HfSnS₄ [Imma] by MACE-MPA-0 (machine-learned potential) -> B0 42 GPa
CdSnZn₂O₄ [C2/m] by SevenNet-l3i5 (machine-learned potential) -> B0 91 GPa
4H-elemental silver by SevenNet-l3i5 (machine-learned potential) -> B0 93 GPa [expt.: Ag (Fm-3m): bulk modulus = 104 GPa (300 K)]
Re3V3Pt2 [P-6m2] by PET-OMat-S (machine-learned potential) -> B0 246 GPa
CdCu2O3 [I-4m2] by PET-OMat-S (machine-learned potential) -> B0 102 GPa
Cd₄Zn₂SSe₅ [P3m1] by Stillinger-Weber (force field) -> B0 59 GPa
α-iron by LAK (remark: doubtful) -> B0 152 GPa [expt.: bulk modulus = 168 GPa (α, 300 K)]
CSiO4 [P21] by MACE-MPA-0 (machine-learned potential) -> B0 58 GPa